We ran WC on KCNS (space group Pbcm) and found that its calculated Eg^dir is 4.114 eV.
We ran MACE-MPA-0+D3(BJ) (machine-learned potential) on ferroelectric LiNbO3 (space group R3c) (uniaxially strained by -3% along [1-100]) and found that its strain energy is 4.964 meV/atom and its uniaxial stress σ (positive in tension) is -5.026 GPa.
We ran HSE06 hybrid DFT on a 2D sheet of VSn2PtS8 (under an in-plane biaxial strain of +0.8%) and found that its largest atomic spin magnetic moment is 1.065 Bohr magnetons.
When RbCoNb2O7 (space group P2/c) is calculated with r2SCAN meta-GGA, the largest atomic spin magnetic moment is 0.000 Bohr magnetons.
When SnSi5C6 (space group P3m1) (uniaxially strained by -2% along [1-100]) is calculated with GFN1-xTB (tight binding), the hole effective mass mh* harmonically averaged over directions is 1.137 m0, the strain energy is 5.138 meV/atom and the uniaxial stress σ (positive in tension) is -7.109 GPa.
We ran DFT (PBE) on a 2D sheet of GaAsP2 (uniaxial Δa/a0 = +1.5%, with a the shortest lattice vector) and found that its lattice parameter a is 3.750 Å, its lattice parameter b is 21.25 Å, its mean nearest-neighbor separation is 2.348 Å, its vertical height h between the lowest and highest atoms is 5.218 Å, its shortest P–neighbor distance in the first coordination shell is 2.306 Å and its longest center-to-vertex distance in the P coordination polyhedron is 2.450 Å.
When ZrCo6Ge6 (space group P6/mmm) (under biaxial strain of +1.5% in the (0001) plane) is calculated with PET-MAD-S 1.6 (machine-learned potential), the strain energy is 5.784 meV/atom and the direction-averaged in-plane stress σip (positive for tension) is 4.636 GPa.
When Sn3Al (space group P-6m2) is calculated with DFT (PBE), the E_f is 0.14 eV atom⁻¹.
We ran MACE-MPA-0+D3(BJ) (machine-learned potential) on a 2D sheet of GaTe (under an in-plane biaxial strain of +3%) (remark: without LO-TO splitting) and found that its highest Γ-point phonon frequency is 240 1/cm.
When Cs2LiGaCl6 (space group R-3m) is calculated with DFT (PBE), the V/N is 28.5 Å³ per atom.
We ran rigid-ion Morse (force field) on cubic BaTiO3 (space group Pm-3m) (+4.5% uniaxial strain along [001], other dimensions held) and found that its strain energy is 15.95 meV/atom and its uniaxial stress σ (positive in tension) is 8.239 GPa.
When Hf4N3 (space group I4/mmm) (under biaxial strain of +1% in the (001) plane) is calculated with r2SCAN meta-GGA, the calculated band gap is 0.00 eV.
When tetragonal Ruddlesden-Popper Sr3Hf2O7 is calculated with DFT (PBE), the me* is 0.51 m0.
When YSc2InN4 (space group R-3m) is calculated with WC, the calculated Eg^dir is 1.518 eV.
We ran r2SCAN meta-GGA on AuSbTe2 (space group R3m) (remark: doubtful: it includes the strain energy of another functional's geometry) and found that its E_f is -0.03 eV atom⁻¹.
When NaTlO (space group P63mc) (under biaxial strain of +1% in the (0001) plane, other dimensions fixed) is calculated with r2SCAN meta-GGA, the hole effective mass mh* harmonically averaged over directions is 1.756 m0, the strain energy is 1.048 meV/atom and the direction-averaged in-plane stress σip (positive for tension) is 0.853 GPa.